DFT results

formula, case, functional, remark, result
interstitially incorporated Nb in amorphous Ru₇₂B₂₈, "relaxed from the largest voids, mean over sites", PBEsol on r2SCAN geometries, not checked against measurements; a learned potential made the glass; other atoms move most in some hops, "E_sol at the saddle point of the easiest hop, referenced to bulk Nb 2.28 eV"
interstitially incorporated Pd in amorphous Ti₄₂Si₈N₅₀, "relaxed from the largest voids, mean over sites", PBEsol on r2SCAN geometries, "the same calculation in r2SCAN missed its lab check; a learned potential made the glass; an estimate, as the glass settled further at some sites; the glass settled further at some sites; single hops understate the barrier to diffusion", "E_sol at the saddle point of the easiest hop, referenced to bulk Pd 1.10 eV"
an extra Sn atom in amorphous Ir45Ta55, "relaxed from the largest voids, mean over sites", DFT (r2SCAN), not checked against measurements; a learned potential made the glass; other atoms move most in some hops, "E_sol at the saddle point of the easiest hop, referenced to bulk Sn 2.45 eV"
an extra Mg atom in amorphous Ru50Zr50, "relaxed from the largest voids, mean over sites", PBEsol on r2SCAN geometries, not checked against measurements; a learned potential made the glass; some hops end in hardly any well, "E_sol at the saddle point of the easiest hop, referenced to bulk Mg 1.67 eV"